| crystal | space group | system | method | remark | result |
|---|---|---|---|---|---|
| 4H-SiC | P6₃mc, hexagonal | interstitial B (Bᵢ), spin magnetic moments of 0 and 1 μB in charge states +3 and +2, respectively, metastable in charge state +2 | HISS + one-dimensional multiphonon theory with HSE06 coupling | one vibration describes it poorly; from an extrapolated curve; near or past the s-wave limit, so it only shows fast capture; such values missed their lab check badly, and real capture can be far faster | direct non-radiative multiphonon capture cross-section for electrons at 300 K, defect initially in charge state +3 4.2e-13 cm² |
| diamond cubic Si | Fd-3m | S on Si's site next to interstitial N, net spin 0 μB at charge +1 and 1 μB at charge 0 | r2SCAN + one-dimensional multiphonon theory with HSE06 coupling | depends on the cell's size; from an extrapolated curve; near or past the s-wave limit, so it only shows fast capture; such values missed their lab check badly, and real capture can be far faster | direct non-radiative multiphonon capture cross-section for electrons at 300 K, defect initially in charge state +1 1.5e-13 cm² |
| β-Si3N4 | P63/m | interstitial N, net spin 1 μB at charge 0 and 0 μB at charge -1, in a metastable form at charge -1 | DD-r2SCAN + one-dimensional multiphonon theory with HSE06 coupling | other routes probably dominate; such values missed their lab check badly, and real capture can be far faster | hole trapping cross-section at 300 K, direct multiphonon mechanism, trap charge -1 before capture 3.2e-22 cm² |
| wurtzite GaN | P6₃mc, hexagonal | B–vacancy defect pair (BGa–VGa), spin magnetic moments of 3 and 2 μB in charge states 0 and -1, respectively, metastable in charge state -1 | r2SCAN + one-dimensional multiphonon theory with HSE06 coupling | the spin is unsure; from an extrapolated curve; such values missed their lab check badly, and real capture can be far faster | direct non-radiative multiphonon capture cross-section for electrons at 300 K, defect initially in charge state 0 2.9e-24 cm² |
| monoclinic hafnium oxide | - | Tc at the Hf position, μ_tot(q = -2) = 1 μB, μ_tot(q = -3) = 0 μB | HISS + one-dimensional multiphonon theory with HSE06 coupling | one charge is never the lowest (negative U); a lower electronic state was found; the carrier changes its orbital on the way; one vibration describes it poorly; such values missed their lab check badly, and real capture can be far faster | direct non-radiative multiphonon capture cross-section for electrons at 300 K, defect initially in charge state -2 1.1e-24 cm² |
| monoclinic Ga1 In1 O4 Zn1 | P2/m, monoclinic | Rh-for-Ga substitution (RhGa), ordered cation arrangement, net magnetization 1 μB (q = +1), 2 μB (q = 0) | r2SCAN + one-dimensional multiphonon theory with HSE06 coupling | such values missed their lab check badly, and real capture can be far faster | direct non-radiative multiphonon capture cross-section for electrons at 300 K, defect initially in charge state +1 1.9e-14 cm²; hole trapping cross-section at 300 K, direct multiphonon mechanism, trap charge 0 before capture 9e-17 cm² |